First-principles data

Si-I, B at a substitutional site neighboring C at an interstitial site (B$_{\mathrm{Si}}$–C$_{\mathrm{i}}$), charge +1, C3v symmetry, atom: the defect's C, with 1 B and 3 Si as neighbours
functional: DFT-r2SCAN
remark: the structure may be metastable in r2SCAN
Einstein wavenumber ν̃_E in the stiffest direction with the remaining atoms held fixed: 968 1/cm
Einstein wavenumber along the intermediate principal axis (all other atoms fixed): 457 1/cm
single-atom vibrational frequency in the softest direction with all other atoms frozen: 442 1/cm

low quartz (SiO$_{2}$), Al substituting for Si neighboring S substituting for O (AlSi–SO), charge 0, C1 symmetry, atom: the defect's Al, with 3 O and 1 S as neighbours
functional: RPBE at r2SCAN's lattice
Einstein wavenumber ν̃_E in the stiffest direction with the remaining atoms held fixed: 617 1/cm

4H-SiC, C on the Si site neighboring C on the Si site (CSi–CSi), 4H polytype, charge +2, C1 symmetry, atom: the defect's C with the longer distance to its nearest C, with 3 C as neighbours
functional: DFT-r2SCAN
remark: the structure may be metastable in r2SCAN; the structure changed as it relaxed; further local modes may be missing
Einstein wavenumber ν̃_E in the stiffest direction with the remaining atoms held fixed: 833 1/cm
Einstein wavenumber along the intermediate principal axis (all other atoms fixed): 826 1/cm
single-atom vibrational frequency in the softest direction with all other atoms frozen: 658 1/cm

monoclinic HfO2 (P21/c), F on O's site next to Si on Hf's site, charge +1, at a 3-fold site of O, C1 symmetry, atom: the defect's Si, with 5 O as neighbours
functional: HSE06 at r2SCAN's lattice
Einstein wavenumber ν̃_E in the stiffest direction with the remaining atoms held fixed: 550 1/cm

β-Si$_{3}$N$_{4}$ (P6$_{3}$/m, No. 176), C substituting for Si neighboring H at an interstitial site (C$_{\mathrm{Si}}$–H$_{\mathrm{i}}$), charge -1, Cs symmetry, atom: the defect's H, with 1 C as neighbours
functional: DFT-r2SCAN
remark: the defect has a further local mode, which wasn't calculated
Einstein wavenumber ν̃_E in the stiffest direction with the remaining atoms held fixed: 2912 1/cm
Einstein wavenumber along the intermediate principal axis (all other atoms fixed): 1391 1/cm
single-atom vibrational frequency in the softest direction with all other atoms frozen: 1351 1/cm

α-Al$_{2}$O$_{3}$, C substituting for Al neighboring H at an interstitial site (C$_{\mathrm{Al}}$–H$_{\mathrm{i}}$), charge +2, C1 symmetry, atom: the defect's H, with 1 O as neighbours
functional: DFT-r2SCAN
remark: may depend on the cell's size and k-points
Einstein wavenumber ν̃_E in the stiffest direction with the remaining atoms held fixed: 2791 1/cm
Einstein wavenumber along the intermediate principal axis (all other atoms fixed): 1286 1/cm
single-atom vibrational frequency in the softest direction with all other atoms frozen: 1095 1/cm

C (Fd-3m), N on C's site next to interstitial H, charge 0, C3v symmetry, atom: the defect's H, with 1 C and 1 N as neighbours
functional: DFT-r2SCAN
Einstein wavenumber ν̃_E in the stiffest direction with the remaining atoms held fixed: 3269 1/cm
Einstein wavenumber along the intermediate principal axis (all other atoms fixed): 1345 1/cm
single-atom vibrational frequency in the softest direction with all other atoms frozen: 1341 1/cm

InGaZnO4 (P2/m), F on O's site, Ga and Zn ordered in rows, charge +1, Cs symmetry, atom: the defect's F, with 1 Zn and 3 In as neighbours
functional: PBEsol at r2SCAN's lattice
Einstein wavenumber ν̃_E in the stiffest direction with the remaining atoms held fixed: 331 1/cm

α-GaN, F substituting for N neighboring a Ga vacancy (FN–VGa), charge -1, Cs symmetry, atom: the defect's F, with 3 Ga as neighbours
functional: DFT-r2SCAN
Einstein wavenumber ν̃_E in the stiffest direction with the remaining atoms held fixed: 307 1/cm
Einstein wavenumber along the intermediate principal axis (all other atoms fixed): 293 1/cm
single-atom vibrational frequency in the softest direction with all other atoms frozen: 234 1/cm
ω$_{E}$ (stiffest axis, all other atoms clamped, 72-site cell, 1 k-point): 307 1/cm